Formula	Symmetry	Method	Mean linear thermal expansion at 300 K in the full quasi-harmonic approximation by r2SCAN [10⁻⁶/K]	Share of the positive part of the expansion at 300 K that modes with a negative Grüneisen parameter cancel, by r2SCAN [%]
cubic SnCu₄Mn	F-43m	DFT-r2SCAN	18.6	0.00